First-principles data

Compound, Symmetry, System, Functional, d(Si–N) of the most stretched bond at tensile strain ε = 21.9% [Å], d(Si–N) of the most stretched bond at tensile strain ε = 22.5% [Å]
Si3N4, P63/m, "β-Si3N4 prototype, stretched along [10-10] with all other strains free to relax", r²SCAN, 2.129, 2.232